[r2SCAN+rVV10//rev-vdW-DF2] NH3 adsorbed at Rh(111) with 2.5 nm⁻² of pre-adsorbed Me-amd, 1.57 nm² cell, Me-amd: N,N'-dimethylacetamidinate (remark: the same calculation in rev-vdW-DF2 missed its lab check on clean surfaces; the slab's lower magnetic state isn't used): adsorption energy (negative values indicate binding) = -0.98 eV
[rev-vdW-DF2] Al(CH3)2Cl adsorbate on the CoAl(110) slab with mixed Al–Co termination and a pre-existing adlayer of 6.6 CO units per nm², in-plane cell area 0.91 nm² (remark: this method missed its lab check on clean surfaces): adsorption energy (negative values indicate binding) = -1.03 eV
[RPBE//rev-vdW-DF2] Al(N(CH3)2)2(MeCp) adsorbed on Al-terminated D023-ZrAl3(110) (remark: the same calculation in rev-vdW-DF2 missed its lab check): adsorption energy (negative values indicate binding) = -1.01 eV, formation energy referenced to solid Al and gas-phase CH4, NH3 and H2 = 10.63 eV
[r2SCAN+rVV10] SiMe3Cl adsorbed on hydroxylated monoclinic ZrO2(-111), with 2.3 terminal OH, 2.3 bridging OH and 2.3 H2O per nm², coverage 0.75 per nm², intact (remark: not checked against measurements; at best metastable, as a reacted form is lower in r2SCAN+rVV10): E_ads (negative for stable adsorption) = -0.68 eV
[r2SCAN+rVV10] fluorinated α-Al2O3(0001) (5.1 nm⁻² terminal F, 5.1 nm⁻² bridging F) with adsorbed CO, coverage 0.73 × 10¹⁴ cm⁻², molecular state (remark: not checked against measurements): E_ads (negative for stable adsorption) = -0.44 eV
[ωB97M-V//r2SCAN+rVV10] SnCl4 adsorbed on the clean m-HfO2(-111) surface, coverage 0.76 × 10¹⁴ cm⁻², molecular state (remark: not checked against measurements): E_ads (negative for stable adsorption) = -2.92 eV
[RPBE//rev-vdW-DF2] Al(CH3CH(CH2)CH3)3 adsorbed on Al/Ni-terminated NiAl(110) precovered with 1.2 acac per nm², 1.64 nm² cell, acac: acetylacetonate (remark: the same calculation in rev-vdW-DF2 missed its lab check on clean surfaces): adsorption energy (negative values indicate binding) = 1.72 eV
[optB88-vdW//rev-vdW-DF2] atomic I adsorbed on δ-Ni2Si(100) (indexed with b < a < c, Ni termination) pre-dosed to 5.7 Cl per nm², in-plane cell area 1.05 nm² (remark: the same calculation in rev-vdW-DF2 missed its lab check on clean surfaces): adsorption energy (negative values indicate binding) = -2.66 eV, shift in adsorption energy vs. the clean surface (positive if weaker) = 0.40 eV
[rev-vdW-DF2] MoCp(CO)2(NO) adsorbed on Mo(321) precovered with 10.8 O per nm², in-plane cell area 1.67 nm² (remark: this method missed its lab check on clean surfaces): adsorption energy (negative values indicate binding) = -3.13 eV
[r2SCAN+rVV10] BCl3/diamond(111) with 1 ML of H atop the surface C atoms, coverage 1.14 × 10¹⁴ cm⁻², molecular state (remark: not checked against measurements): E_ads (negative for stable adsorption) = -0.33 eV
[optB88-vdW//rev-vdW-DF2] HCl/Si-terminated TaSi2(10-12) with an Cl precoverage of 5.2 nm⁻², in-plane cell area 1.53 nm² (remark: the same calculation in rev-vdW-DF2 missed its lab check on clean surfaces): adsorption energy (negative values indicate binding) = -0.38 eV, shift in adsorption energy vs. the clean surface (positive if weaker) = -0.11 eV
[RPBE-D3//r2SCAN+rVV10] iPrOH adsorbed on hydroxylated bixbyite In2O3(111), with 3.4 bridging OH per nm², coverage 0.56 × 10¹⁴ cm⁻², molecular state (remark: not checked against measurements): E_ads (negative for stable adsorption) = -1.00 eV